We ran r²SCAN+U on CaNi2O4 (#2) and found that its single-crystal elastic constant C44 is 62.8 GPa, its single-crystal elastic constant C55 is 63.5 GPa, its single-crystal elastic constant C66 is 81.0 GPa, its single-crystal elastic constant C14 is -15.1 GPa, its single-crystal elastic constant C15 is -22.4 GPa and its single-crystal elastic constant C16 is 26.6 GPa.

We ran r2SCAN meta-GGA on Ag2Ga2Se3S (#5) and found that its single-crystal elastic constant C11 is 84.9 GPa, its single-crystal elastic constant C12 is 51.5 GPa, its single-crystal elastic constant C13 is 35.5 GPa, its single-crystal elastic constant C22 is 81.1 GPa, its single-crystal elastic constant C23 is 45.4 GPa and its single-crystal elastic constant C33 is 58.4 GPa.